Calculated properties

1. Cu<sub>3</sub>Au<sub>2</sub>Sn (space group C2/m): HSE06 electronic density of states near the Fermi level (within about 0.2 eV) 0.241 states/eV per atom